crystal	case	theory	remark	reaction barrier referenced to the separately adsorbed reactants [eV]
Langmuir–Hinshelwood step cyclo[CCCHCH(O)CHCH](a) + O(a) → cyclo[CCCCHCH(O)CH](a) + OH(a) over Mo(110)	-	optB88-vdW//rev-vdW-DF2	the same calculation in rev-vdW-DF2 missed its lab check	2.22
the reaction H2* + Cl* → HCl* + H* on Ir(111) precovered with 5.8 I per nm²	1.03 nm² cell	rev-vdW-DF2	this method missed its lab check on clean surfaces' barriers; an adsorbed state may be short-lived; only a state on top of the layer, and a chemisorbed one may have been missed	0.61
reaction TiF* + H* → Ti* + HF* on Si-terminated C54-TiSi2(111)	-	optB88-vdW//rev-vdW-DF2	the same calculation in rev-vdW-DF2 missed its lab check; the saddle is only one stage's, and another may be higher; DFT didn't follow the whole path; the saddle is mainly another motion than the bond's breaking	2.27
AlH(CH₃)₂Cl* + TiCl₃* -> Ti(CH₃)Cl₃* + AlH(CH₃)Cl* on γ-TiAl(110) with Al termination	-	rev-vdW-DF2	this method missed its lab check; a bond is so stretched that an adsorbate may be little more than its pieces	0.60
TiF₂* + H* → TiF* + HF* on Al-terminated Al₃Ti(110)	-	r2SCAN+rVV10//rev-vdW-DF2	the same calculation in rev-vdW-DF2 missed its lab check; the saddle is only one stage's, and another may be higher; DFT didn't follow the whole path	2.34
the reaction RhF6* + Al* → RhF5* + AlF* on Rh(111)	-	rev-vdW-DF2	this method missed its lab check; the barrier may be too low, as DFT didn't follow the whole path; a lower minimum lies just before the saddle	0.16
the reaction AlH(CH3)2Cl* + Rh(CO)2* → Rh(CH3)(CO)2* + AlH(CH3)Cl* on Al/Rh-terminated RhAl(110)	-	RPBE//rev-vdW-DF2	a bond is so stretched that an adsorbate may be little more than its pieces; the barrier may be far too high, as the path may not begin at the reactant's lowest pose	1.34
reaction of Ru(acac)3* with O* on Ru(0001) to give Ru(CH₃C(O)CHC(CH₂)O)(acac)2* and OH*	acac: acetylacetonate	r2SCAN+rVV10//rev-vdW-DF2	the same calculation in rev-vdW-DF2 missed its lab check; an adsorbed state has a lower form, perhaps behind a barrier; the barrier may be too low, as DFT didn't follow the whole path	1.19
the reaction C2H4* + O* → CH2CH* + OH* on Co(0001)	-	rev-vdW-DF2	this method missed its lab check	1.14
Al(N(CH₃)₂)3* + ScCl₃* → Al(N(CH₃)₂)3Cl* + ScCl₂* on the Al/Sc-terminated Al₃Sc(111) surface	-	optB88-vdW//rev-vdW-DF2	the same calculation in rev-vdW-DF2 missed its lab check	1.26
surface step CH₂CCH* + O* → CH₂CC* + OH* on the (111) face of copper	-	rev-vdW-DF2	this method missed its lab check	0.78
reaction Cu(hfac)2* + H* → Cu(hfac)* + Hhfac* on Al-terminated θ-CuAl2(001)	Hhfac: hexafluoroacetylacetone (enol), hfac: hexafluoroacetylacetonate	optB88-vdW//rev-vdW-DF2	the same calculation in rev-vdW-DF2 missed its lab check	1.36
reaction Ru(acac)2* + H* → Ru(acac)* + Hacac* on Ru/Si-terminated CsCl-type RuSi(110)	Hacac: acetylacetone (enol), acac: acetylacetonate	r2SCAN+rVV10//rev-vdW-DF2	the same calculation in rev-vdW-DF2 missed its lab check; the surface itself rearranges; the barrier may be too low, as DFT didn't follow the whole path; DFT didn't follow the whole path	1.43
conversion of adsorbed AlH(CH₃)₂ and adsorbed TaCl₅ into adsorbed AlH(CH₃)₂Cl and adsorbed TaCl₄ on Al-terminated Al₃Ta(110)	-	r2SCAN+rVV10//rev-vdW-DF2	the same calculation in rev-vdW-DF2 missed its lab check	0.51
the reaction MoF6* + SiI3* → MoF5* + SiFI3* on Si-terminated tetragonal MoSi2(112)	-	rev-vdW-DF2	this method missed its lab check; only an estimate, as no saddle converged; further bonds break past the saddle	1.31
reaction Ni(dmap)* + H* → Ni* + Hdmap* on Ni-terminated δ-Ni2Si(100) (axes b < a < c)	Hdmap: 1-dimethylamino-2-propanol, dmap: 1-dimethylamino-2-propoxide	optB88-vdW//rev-vdW-DF2	the same calculation in rev-vdW-DF2 missed its lab check; the saddle is only one stage's, and another may be higher; DFT didn't follow the whole path	1.36
step in which adsorbed NH₃ and adsorbed Cl react to give adsorbed NH₂ and adsorbed HCl on Co/Si-terminated CoSi(100)	-	rev-vdW-DF2	this method missed its lab check	1.14
surface step CCHCHCO* + O* → CCCHCO* + OH* on the (110) face of tungsten	-	RPBE//rev-vdW-DF2	the barrier may be too low, as DFT didn't follow the whole path	2.27
MoO(NH)(OH)* + H* → MoO(NH)* + H₂O* on the Mo/N-terminated β-Mo₂N(001) surface	-	r2SCAN+rVV10//rev-vdW-DF2	the same calculation in rev-vdW-DF2 missed its lab check	1.35
reaction Ta(N(CH3)2)* + H* → Ta* + HN(CH3)2* on Si-terminated TaSi2(10-12)	-	rev-vdW-DF2	this method missed its lab check; the saddle is only one stage's, and another may be higher; DFT didn't follow the whole path	1.88